First-principles data

crystal & case & functional & remark & net number of unpaired spins at a separation of 1.8 Å \\
\hline
isolated neutral K–Mo diatomic system & lowest-energy spin-unrestricted solution found & scalar-relativistic CCSD(T) & unlike r2SCAN's & 3 \\